Crystal	System	Functional	Remark	Result
P_ad on the (111) face of Cu	2.0 P atoms/nm², most stable site	rev-vdW-DF2	-	P local vibrational mode (LVM) frequency, lowest of three, host frozen 173 cm-1; wavenumber ν̃ of the second highest of three localised phosphorus vibrations in a static lattice 175 cm-1; highest of the three vibrational frequencies of P (host atoms fixed) 320 cm-1
the transition state for diffusion of P into the Al-terminated Al3Ta(110) surface	1.4 P atoms/nm², between its most stable site on the surface and that 2.15 to 5 Å deep	rev-vdW-DF2	the saddle leads to a state with a displaced host atom	vibrational wavenumber of P in the frozen host (lower of two modes normal to the path) 244 cm-1; higher frequency of the two P modes orthogonal to the reaction coordinate in a rigid host 409 cm-1
the transition state for diffusion of P into the Ni-terminated δ-Ni2Si(100) surface	axes b < a < c, 1.9 P atoms/nm², between its most stable site on the surface and that up to 2.15 Å deep	rev-vdW-DF2	the saddle leads to a state with a displaced host atom	vibrational wavenumber of P in the frozen host (lower of two modes normal to the path) 236 cm-1; higher frequency of the two P modes orthogonal to the reaction coordinate in a rigid host 382 cm-1